Calculated properties

Sr + Au system (two neutral atoms in free space), lowest electronic state found, classical scattering by the repulsive part of the potential, Sr striking Au at rest, by laboratory energy
functional: scalar-relativistic r2SCAN
remark: not checked against measurements
nuclear stopping cross section per target atom at a projectile energy of 144 eV: 319 eV Å²
nuclear stopping cross section per target atom at a projectile energy of 433 eV: 625 eV Å²
nuclear stopping cross section per target atom at a projectile energy of 1445 eV: 1210 eV Å²
nuclear stopping cross section per target atom at a projectile energy of 4335 eV: 1990 eV Å²

the gas-phase dissociation RuF3(NH2)⁻ → RuF3 + NH2⁻
functional: ωB97M-V//ωB97X-D3(BJ)
remark: not checked against measurements
ΔE of dissociation at 0 K: 5.22 eV